We ran DFT (r2SCAN) on Mg$_{4}$Zn$_{4}$TeSe$_{5}$S$_{2}$ in I$\bar{4}$2m, #121 and found that its theoretical density is 4.04 g/cm3, its energy relative to the most stable decomposition products is 26 meV per atom and its atomisation energy per atom is 3.25 eV/atom.